First-principles data

crystal & space group & system & functional & remark & result \\
\hline
interstitial Sb in amorphous Si3N4 & - & q = +2, midgap Fermi level, mean over the most stable site in each supercell & HSE06 on r²SCAN geometries & not checked against measurements; a learned potential made the glass; the guest binds to a flaw of the glass in some cells & solution energy relative to a free antimony atom 1.47 eV \\
amorphous Si28B24N54C8H10 cell representing SiBCN with 8 at.% H & - & one CH4 molecule, lowest-energy interstitial site of one cell, centre 2.42 Å from the nearest pristine host atom, shortest nonbonded contact H···H 2.20 Å & PBE0-D3(BJ) on r²SCAN+rVV10 geometries & not checked against measurements; the glass is a bond-switching model; for the intact gas, which may also react with the glass & E(host + dissolved gas) − E(host) − E(free gas) -0.42 eV \\
ruthenium interstitial in amorphous SiOCN with 11% hydrogen & - & q = -1, midgap Fermi level, mean over the most stable site in each supercell & r²SCAN & not checked against measurements; the glass is a bond-switching model & heat of solution relative to bulk Ru 3.37 eV; solution energy relative to a free ruthenium atom -2.90 eV \\
extra Zn atom in H-free amorphous silicon oxycarbide with 9% C & - & q = +1, midgap Fermi level, mean over the most stable site in each supercell & PBEsol on r²SCAN geometries & not checked against measurements; the glass is a bond-switching model & heat of solution relative to bulk Zn 2.21 eV; solution energy relative to a free zinc atom 0.63 eV \\
extra Cd atom in OSG (SiCOH) in which one quarter of the bridges are CH2 & - & charge state 0, averaged over the lowest-energy site in each cell & PBEsol on r²SCAN geometries & not checked against measurements; the glass is a bond-switching model & heat of solution relative to bulk Cd 1.12 eV; solution energy relative to a free cadmium atom -0.08 eV \\
Ta4N3 & I4/mmm & Ni_N defect, ordered alloy, lowest of the nonequivalent lattice sites & r²SCAN & not checked against measurements & defect formation energy of dissolved Ni, chemical potentials set by bulk Ni and N2 4.81 eV \\
Ru2Al3 & I4/mmm & F trapped at a vacancy of Ru, F next to 5 Al, including the vacancy's formation, F taken from HF with release of H2, removed Ru referred to the pure element & r²SCAN+rVV10 on rescaled r²SCAN geometries & not checked against measurements & heat of solution without zero-point correction 2.01 eV; ΔE_sol (with r2SCAN ZPE correction) 1.94 eV \\
WN & Pm-3m & Ni_N defect & r²SCAN & not checked against measurements & defect formation energy of dissolved Ni, chemical potentials set by bulk Ni and N2 2.96 eV \\
Tl dissolved interstitially in low-k organosilicate glass (SiCOH) with two CH3 groups for every three Si & - & q = +1, midgap Fermi level, mean over the most stable site in each supercell & HSE06 on r²SCAN geometries & not checked against measurements; the glass is a bond-switching model & solution energy relative to a free thallium atom -1.77 eV \\
borophosphosilicate glass with a 3:2:14 molar ratio of boron to phosphorus to silicon (model composition Si28B6P4O75) & - & one HF molecule, most stable site in a single supercell, center 2.08 Å from the nearest unperturbed host atom, shortest guest–host distance d(H–O) = 1.31 Å & rev-vdW-DF2 on r²SCAN+rVV10 geometries & not checked against measurements; the glass is a bond-switching model; for the intact gas, which may also react with the glass & E(host + dissolved gas) − E(host) − E(free gas) -0.58 eV \\
NbC & Fm-3m & Al_C defect & r²SCAN & not checked against measurements & dissolution energy of Al with bulk Al and diamond as reference states 4.84 eV \\
a-C:H (36 at.% H, C96H54) & - & one NO molecule, most stable site in a single supercell, center 2.57 Å from the nearest unperturbed host atom, shortest guest–host distance d(O–H) = 2.45 Å & rev-vdW-DF2 on r²SCAN+rVV10 geometries & not checked against measurements; the glass is a bond-switching model; the search can miss sites where the gas takes an electron or reacts & E(host + dissolved gas) − E(host) − E(free gas) -0.45 eV \\
NiAl & Pm-3m & Na_Ni defect & RPBE on r²SCAN geometries & not checked against measurements & defect formation energy of dissolved Na, chemical potentials fixed by bulk Na and bulk Ni 3.29 eV \\
one excess In atom in hydrogenated a-Si with 10% H & - & q = +1, midgap Fermi level, mean over the most stable site in each supercell & r²SCAN+rVV10 on r²SCAN geometries & not checked against measurements; a learned potential made the glass & heat of solution relative to bulk In -0.31 eV; solution energy relative to a free indium atom -2.96 eV \\
Ru & P63/mmc & O_i defect, most stable position, O coordination: 4 Ru, O source: O2(g) & RPBE on rescaled r²SCAN geometries & the same calculation in r2SCAN missed its lab check on heats of solution & heat of solution without zero-point correction 1.56 eV; ΔE_sol (with r2SCAN ZPE correction) 1.64 eV \\
TiC & Fm-3m & W_Ti defect, chemical potentials bounded by the elemental phases or spontaneous vacancy formation, competing compounds not considered & optB86b-vdW on r²SCAN geometries & not checked against measurements & heat of solution of bulk tungsten at the Ti-rich limit -0.19 eV; heat of solution of bulk tungsten at the C-rich limit -1.06 eV \\
amorphous SiO2 of ordinary density, built by bond switching & - & one CO molecule, at one cell's lowest site, centred 3.03 Å from the nearest atom of the undisturbed glass, closest contact O to O 2.96 Å & rev-vdW-DF2 on r²SCAN+rVV10 geometries & not checked against measurements; the glass is a bond-switching model & E(host + dissolved gas) − E(host) − E(free gas) -0.25 eV \\
amorphous Si40O40N18C10H14 cell representing SiOCN with 11 at.% H & - & one triplet O2 molecule, most stable site in a single supercell, center 2.77 Å from the nearest unperturbed host atom, shortest guest–host distance d(O–H) = 2.52 Å & rev-vdW-DF2 on r²SCAN+rVV10 geometries & not checked against measurements; the glass is a bond-switching model; the search can miss sites where the gas takes an electron or reacts & E(host + dissolved gas) − E(host) − E(free gas) -0.27 eV \\
RhSi & Pnma & N_i defect, most favorable position, N surrounded by 3 Si and 1 Rh atoms, with respect to N in gaseous N2 & PBEsol on rescaled r²SCAN geometries & not checked against measurements & heat of solution without zero-point correction 1.97 eV; ΔE_sol (with r2SCAN ZPE correction) 2.01 eV \\
Si32P4O74 model of phosphosilicate glass with one phosphorus atom per eight silicon atoms & - & one Ar atom, most stable site in a single supercell, center 3.26 Å from the nearest unperturbed host atom, shortest guest–host distance d(Ar–O) = 3.27 Å & PBE0-D3(BJ) on r²SCAN+rVV10 geometries & not checked against measurements; the glass is a bond-switching model & E(host + dissolved gas) − E(host) − E(free gas) -0.25 eV \\
TiN & Fm-3m & Zn_Ti defect, chemical potentials bounded by the elemental phases or spontaneous vacancy formation, competing compounds not considered & PBEsol on r²SCAN geometries & not checked against measurements & heat of solution of bulk zinc at the Ti-rich limit 3.15 eV; heat of solution of bulk zinc at the N-rich limit 0.61 eV \\
TiSi2 & Fddd & Ge on Ti's site & PBEsol on r²SCAN geometries & not checked against measurements & defect formation energy of dissolved Ge, chemical potentials fixed by bulk Ge and bulk Ti 4.55 eV \\
interstitial Ru in amorphous TaN & - & optimized from starting points in the largest free-volume pockets, avg. over sites & RPBE on r²SCAN geometries & not checked against measurements; a learned potential made the glass & heat of solution relative to bulk Ru 0.89 eV \\
bridged organosilica glass (SiCOH) with 25% CH2 and 75% O bridges (simulated as Si32C16O48H32) & - & one Xe atom, most stable site in a single supercell, center 3.44 Å from the nearest unperturbed host atom, shortest guest–host distance d(Xe–H) = 3.46 Å & rev-vdW-DF2 on r²SCAN+rVV10 geometries & not checked against measurements; the glass is a bond-switching model & E(host + dissolved gas) − E(host) − E(free gas) -0.38 eV \\